First-principles data

[r²SCAN] rhombohedral Sc2N [R-3m, no. 166] (remark: metallic, and in good metals electrons carry most of the heat): electronic part of the thermal conductivity at 300 K derived from the electrical resistivity via the W–F law = 22 W/mK, bulk-to-shear modulus ratio = 1.89, longitudinal acoustic velocity = 7.08 km/s, shear wave velocity = 3.94 km/s, average acoustic velocity = 4.39 km/s, Debye temperature = 519 K, theoretical minimum κL = 1.3 W/mK
[r²SCAN+rVV10] orthorhombic La4As3S [Cmmm, no. 65] (remark: metallic, and in good metals electrons carry most of the heat): carrier thermal conductivity LσT at 300 K calculated with PBEsol = 30 W/mK, bulk-to-shear modulus ratio = 1.67, longitudinal acoustic velocity = 4.78 km/s, shear wave velocity = 2.76 km/s, average acoustic velocity = 3.06 km/s, Debye temperature = 299 K, theoretical minimum κL = 0.62 W/mK
[r²SCAN] tetragonal ScPdPtZn [I-4m2, no. 119] (remark: metallic, and in good metals electrons carry most of the heat): electronic part of the thermal conductivity at 300 K derived from the electrical resistivity via the W–F law = 72 W/mK, bulk-to-shear modulus ratio = 2.75, longitudinal acoustic velocity = 4.60 km/s, shear wave velocity = 2.28 km/s, average acoustic velocity = 2.55 km/s, Debye temperature = 304 K, theoretical minimum κL = 0.81 W/mK
[r²SCAN] cubic Er6Cu16Al7 [Fm-3m, no. 225] (remark: metallic, and in good metals electrons carry most of the heat): electronic part of the thermal conductivity at 300 K derived from the electrical resistivity via the W–F law = 13 W/mK, bulk-to-shear modulus ratio = 1.71, longitudinal acoustic velocity = 4.82 km/s, shear wave velocity = 2.76 km/s, average acoustic velocity = 3.07 km/s, Debye temperature = 366 K, theoretical minimum κL = 0.92 W/mK
[r²SCAN] rock-salt TiN [Fm-3m, no. 225] (remark: metallic, and in good metals electrons carry most of the heat): electronic part of the thermal conductivity at 300 K derived from the electrical resistivity via the W–F law = 44 W/mK, bulk-to-shear modulus ratio = 1.47, longitudinal acoustic velocity = 10.2 km/s, shear wave velocity = 6.11 km/s, average acoustic velocity = 6.76 km/s, Debye temperature = 951 K, theoretical minimum κL = 2.8 W/mK; vs experimental value: longitudinal speed of sound 9.4 km/s (Brillouin scattering), transverse speed of sound 5.72 km/s (Brillouin scattering), Debye temperature 650 K
[r²SCAN] orthorhombic CaRu2C2 [Fddd, no. 70] (remark: metallic, and in good metals electrons carry most of the heat): electronic part of the thermal conductivity at 300 K derived from the electrical resistivity via the W–F law = 24 W/mK, bulk-to-shear modulus ratio = 3.10, longitudinal acoustic velocity = 6.67 km/s, shear wave velocity = 3.17 km/s, average acoustic velocity = 3.56 km/s, Debye temperature = 446 K, theoretical minimum κL = 1.3 W/mK
[r²SCAN] SrTaIr [P4/nmm] (remark: metallic, and in good metals electrons carry most of the heat): electronic part of the thermal conductivity at 300 K derived from the electrical resistivity via the W–F law = 39 W/mK, bulk-to-shear modulus ratio = 1.84, longitudinal acoustic velocity = 3.23 km/s, shear wave velocity = 1.81 km/s, average acoustic velocity = 2.02 km/s, Debye temperature = 204 K, theoretical minimum κL = 0.44 W/mK
[r²SCAN] tetragonal YTa2Ge2 [I4/mmm, no. 139] (remark: metallic, and in good metals electrons carry most of the heat): electronic part of the thermal conductivity at 300 K derived from the electrical resistivity via the W–F law = 57 W/mK, bulk-to-shear modulus ratio = 2.57, longitudinal acoustic velocity = 4.56 km/s, shear wave velocity = 2.31 km/s, average acoustic velocity = 2.59 km/s, Debye temperature = 287 K, theoretical minimum κL = 0.71 W/mK
[r²SCAN] CaNiGe2Si [I4mm] (remark: metallic, and in good metals electrons carry most of the heat): electronic part of the thermal conductivity at 300 K derived from the electrical resistivity via the W–F law = 40 W/mK, bulk-to-shear modulus ratio = 2.13, longitudinal acoustic velocity = 5.41 km/s, shear wave velocity = 2.91 km/s, average acoustic velocity = 3.24 km/s, Debye temperature = 373 K, theoretical minimum κL = 0.93 W/mK
[r²SCAN] Zr3IrN [Cmcm] (remark: metallic, and in good metals electrons carry most of the heat): electronic part of the thermal conductivity at 300 K derived from the electrical resistivity via the W–F law = 16 W/mK, bulk-to-shear modulus ratio = 2.22, longitudinal acoustic velocity = 5.59 km/s, shear wave velocity = 2.96 km/s, average acoustic velocity = 3.31 km/s, Debye temperature = 384 K, theoretical minimum κL = 0.97 W/mK
[r²SCAN] rhombohedral LaLuO2 [R-3m, no. 166] (remark: metallic, and in good metals electrons carry most of the heat): carrier thermal conductivity LσT at 300 K calculated with PBEsol = 49 W/mK, bulk-to-shear modulus ratio = 1.35, longitudinal acoustic velocity = 5.20 km/s, shear wave velocity = 3.18 km/s, average acoustic velocity = 3.51 km/s, Debye temperature = 423 K, theoretical minimum κL = 1.1 W/mK
[r²SCAN] rhombohedral La2CCl [R-3m, no. 166] (remark: metallic, and in good metals electrons carry most of the heat): electronic part of the thermal conductivity at 300 K derived from the electrical resistivity via the W–F law = 16 W/mK, bulk-to-shear modulus ratio = 1.98, longitudinal acoustic velocity = 4.46 km/s, shear wave velocity = 2.45 km/s, average acoustic velocity = 2.73 km/s, Debye temperature = 283 K, theoretical minimum κL = 0.63 W/mK
[r²SCAN] ThRh [Cmcm] (remark: metallic, and in good metals electrons carry most of the heat): electronic part of the thermal conductivity at 300 K derived from the electrical resistivity via the W–F law = 53 W/mK, bulk-to-shear modulus ratio = 5.37, longitudinal acoustic velocity = 3.52 km/s, shear wave velocity = 1.36 km/s, average acoustic velocity = 1.54 km/s, Debye temperature = 161 K, theoretical minimum κL = 0.43 W/mK
[r²SCAN] ZrB12 [Fm-3m] (remark: metallic, and in good metals electrons carry most of the heat): electronic part of the thermal conductivity at 300 K derived from the electrical resistivity via the W–F law = 36 W/mK, bulk-to-shear modulus ratio = 1.11, longitudinal acoustic velocity = 12.1 km/s, shear wave velocity = 7.72 km/s, average acoustic velocity = 8.48 km/s, Debye temperature = 1275 K, theoretical minimum κL = 3.9 W/mK; vs experimental value: Debye temperature 300 K (UB12 type, single crystal, Bloch-Grüneisen resistivity fit)
[r²SCAN] BaInGe [P3m1] (remark: metallic, and in good metals electrons carry most of the heat): electronic part of the thermal conductivity at 300 K derived from the electrical resistivity via the W–F law = 8.4 W/mK, bulk-to-shear modulus ratio = 1.35, longitudinal acoustic velocity = 3.74 km/s, shear wave velocity = 2.28 km/s, average acoustic velocity = 2.52 km/s, Debye temperature = 237 K, theoretical minimum κL = 0.46 W/mK
[r²SCAN] Pd3B [Pnma] (remark: metallic, and in good metals electrons carry most of the heat): electronic part of the thermal conductivity at 300 K derived from the electrical resistivity via the W–F law = 50 W/mK, bulk-to-shear modulus ratio = 3.46, longitudinal acoustic velocity = 4.96 km/s, shear wave velocity = 2.26 km/s, average acoustic velocity = 2.55 km/s, Debye temperature = 326 K, theoretical minimum κL = 0.97 W/mK
[r²SCAN] PrOs2Si2 [I4/mmm] (remark: metallic, and in good metals electrons carry most of the heat): electronic part of the thermal conductivity at 300 K derived from the electrical resistivity via the W–F law = 47 W/mK, bulk-to-shear modulus ratio = 1.61, longitudinal acoustic velocity = 5.03 km/s, shear wave velocity = 2.93 km/s, average acoustic velocity = 3.25 km/s, Debye temperature = 372 K, theoretical minimum κL = 0.90 W/mK
[r²SCAN] tetragonal Mn3FeCo4 [P4/mmm, no. 123] (remark: metallic, and in good metals electrons carry most of the heat): carrier thermal conductivity LσT at 300 K calculated with PBEsol = 67 W/mK, bulk-to-shear modulus ratio = 1.74, longitudinal acoustic velocity = 6.62 km/s, shear wave velocity = 3.77 km/s, average acoustic velocity = 4.19 km/s, Debye temperature = 553 K, theoretical minimum κL = 1.5 W/mK
[r²SCAN] LaRu2GeP [I4mm] (remark: metallic, and in good metals electrons carry most of the heat): electronic part of the thermal conductivity at 300 K derived from the electrical resistivity via the W–F law = 26 W/mK, bulk-to-shear modulus ratio = 1.55, longitudinal acoustic velocity = 5.34 km/s, shear wave velocity = 3.14 km/s, average acoustic velocity = 3.48 km/s, Debye temperature = 396 K, theoretical minimum κL = 0.94 W/mK
[r²SCAN] tetragonal VRu2Zn [P4/mmm, no. 123] (remark: metallic, and in good metals electrons carry most of the heat): electronic part of the thermal conductivity at 300 K derived from the electrical resistivity via the W–F law = 27 W/mK, bulk-to-shear modulus ratio = 2.52, longitudinal acoustic velocity = 6.06 km/s, shear wave velocity = 3.08 km/s, average acoustic velocity = 3.46 km/s, Debye temperature = 434 K, theoretical minimum κL = 1.2 W/mK
[r²SCAN] tetragonal CaPdCuGe2 [I-4m2, no. 119] (remark: metallic, and in good metals electrons carry most of the heat): electronic part of the thermal conductivity at 300 K derived from the electrical resistivity via the W–F law = 38 W/mK, bulk-to-shear modulus ratio = 2.60, longitudinal acoustic velocity = 4.62 km/s, shear wave velocity = 2.33 km/s, average acoustic velocity = 2.61 km/s, Debye temperature = 296 K, theoretical minimum κL = 0.75 W/mK
[r²SCAN] tetragonal Ni2B [I4/mcm, no. 140] (remark: metallic, and in good metals electrons carry most of the heat): electronic part of the thermal conductivity at 300 K derived from the electrical resistivity via the W–F law = 90 W/mK, bulk-to-shear modulus ratio = 2.44, longitudinal acoustic velocity = 7.18 km/s, shear wave velocity = 3.70 km/s, average acoustic velocity = 4.14 km/s, Debye temperature = 603 K, theoretical minimum κL = 1.9 W/mK
[r²SCAN] trigonal BaSrPd2Zn2 [P-3m1, no. 164] (remark: metallic, and in good metals electrons carry most of the heat): electronic part of the thermal conductivity at 300 K derived from the electrical resistivity via the W–F law = 47 W/mK, bulk-to-shear modulus ratio = 2.59, longitudinal acoustic velocity = 3.52 km/s, shear wave velocity = 1.78 km/s, average acoustic velocity = 2.00 km/s, Debye temperature = 203 K, theoretical minimum κL = 0.46 W/mK
[r²SCAN] orthorhombic NbW3 [Immm, no. 71] (remark: metallic, and in good metals electrons carry most of the heat): electronic part of the thermal conductivity at 300 K derived from the electrical resistivity via the W–F law = 180 W/mK, bulk-to-shear modulus ratio = 2.21, longitudinal acoustic velocity = 5.24 km/s, shear wave velocity = 2.78 km/s, average acoustic velocity = 3.11 km/s, Debye temperature = 365 K, theoretical minimum κL = 0.93 W/mK